When MgZr$_{2}$Rh$_{4}$Zn [R-3m] is calculated with r2SCAN, the wavelength of the dip in reflectivity is 580 nm and the reflectance at the local minimum of the reflection spectrum is 34 %.
When NbFeRuZn [I-4m2] is calculated with r2SCAN, the wavelength of the dip in reflectivity is 540 nm and the reflectance at the local minimum of the reflection spectrum is 52 %.
We ran r2SCAN+rVV10 on Ba2SrYS4 [P2/m] and found that its wavelength of the dip in reflectivity is 720 nm and its reflectance at the local minimum of the reflection spectrum is 1 %.
We ran r2SCAN+rVV10 on Ag$_{2}$SnAsTe$_{4}$ [P2/m] and found that its wavelength of the dip in reflectivity is 500 nm and its reflectance at the local minimum of the reflection spectrum is 62 %.
When Sr3Fe2SnO9 [P-3m1] is calculated with r2SCAN+U, the wavelength of the dip in reflectivity is 560 nm and the reflectance at the local minimum of the reflection spectrum is 12 %.
When Mg$_{5}$IrAg [P4/mmm] is calculated with r2SCAN, the wavelength of the dip in reflectivity is 460 nm and the reflectance at the local minimum of the reflection spectrum is 56 %.
We ran r2SCAN on CaMg$_{2}$Pd$_{2}$Ge$_{2}$ [R-3m] and found that its wavelength of the dip in reflectivity is 480 nm and its reflectance at the local minimum of the reflection spectrum is 29 %.
When TaNb$_{2}$C$_{3}$ [C2/m] is calculated with r2SCAN, the wavelength of the dip in reflectivity is 440 nm and the reflectance at the local minimum of the reflection spectrum is 31 %.
When Hf$_{4}$Al$_{3}$C$_{6}$ [P6$_{3}$/mmc] is calculated with r2SCAN, the wavelength of the dip in reflectivity is 660 nm and the reflectance at the local minimum of the reflection spectrum is 24 %.
We ran r2SCAN on SrRh2Ge2 [I4/mmm] and found that its wavelength of the dip in reflectivity is 550 nm and its reflectance at the local minimum of the reflection spectrum is 42 %.
We ran r2SCAN+rVV10 on La$_{6}$Ga$_{2}$ON [Fm-3m] and found that its wavelength of the dip in reflectivity is 530 nm and its reflectance at the local minimum of the reflection spectrum is 54 %.
We ran r2SCAN+rVV10 on ordered CoSe$_{0.5}$S$_{1.5}$ [P-3m1] and found that its wavelength of the dip in reflectivity is 690 nm and its reflectance at the local minimum of the reflection spectrum is 45 %.
When Ca$_{3}$Ir$_{4}$Ga$_{4}$ [I-43m] is calculated with r2SCAN, the wavelength of the dip in reflectivity is 410 nm and the reflectance at the local minimum of the reflection spectrum is 25 %.
We ran r2SCAN on TiV2Re3 [P4/mmm] and found that its wavelength of the dip in reflectivity is 390 nm and its reflectance at the local minimum of the reflection spectrum is 51 %.
We ran r2SCAN on Mg$_{2}$IrZn$_{2}$ [C2/c] and found that its wavelength of the dip in reflectivity is 410 nm and its reflectance at the local minimum of the reflection spectrum is 46 %.
We ran r2SCAN on CoNi$_{2}$CuN [P4/mmm] and found that its wavelength of the dip in reflectivity is 440 nm and its reflectance at the local minimum of the reflection spectrum is 33 %.
When Ni$_{2}$Zn$_{11}$ [I-43m] is calculated with r2SCAN, the wavelength of the dip in reflectivity is 410 nm and the reflectance at the local minimum of the reflection spectrum is 62 %.
When Ca$_{3}$Pd$_{6}$In$_{2}$ [Im-3m] is calculated with r2SCAN, the wavelength of the dip in reflectivity is 440 nm and the reflectance at the local minimum of the reflection spectrum is 43 %.
We ran r2SCAN on Y3Zn9In2 [Immm] and found that its wavelength of the dip in reflectivity is 410 nm and its reflectance at the local minimum of the reflection spectrum is 50 %.
When Sr$_{2}$ZnIn [P4/mmm] is calculated with r2SCAN, the wavelength of the dip in reflectivity is 530 nm and the reflectance at the local minimum of the reflection spectrum is 58 %.
When Ca$_{2}$Pd$_{3}$Sb$_{4}$ [I4/mmm] is calculated with r2SCAN, the wavelength of the dip in reflectivity is 430 nm and the reflectance at the local minimum of the reflection spectrum is 33 %.
When W$_{2}$P$_{3}$ [C2/m] is calculated with r2SCAN, the wavelength of the dip in reflectivity is 470 nm and the reflectance at the local minimum of the reflection spectrum is 40 %.
We ran r2SCAN on HfZnGe [I4/mmm] and found that its wavelength of the dip in reflectivity is 610 nm and its reflectance at the local minimum of the reflection spectrum is 42 %.
We ran r2SCAN on TiCoPtAl [F-43m] and found that its wavelength of the dip in reflectivity is 440 nm and its reflectance at the local minimum of the reflection spectrum is 48 %.